* gaseous InCl3(PMe3)⁻, doublet, anion of: trichloro(trimethylphosphine)indium: ωB97X-D3(BJ) net Hirshfeld charge on the In atom 0.23 e, charge on each chlorine atom by Hirshfeld partitioning -0.44 e, Hirshfeld charge on the trimethylphosphine ligand 0.09 e, In Hirshfeld spin population 0.62, unpaired spin population on each chlorine from Hirshfeld analysis 0.12, spin population on PMe₃ (Hirshfeld) 0.01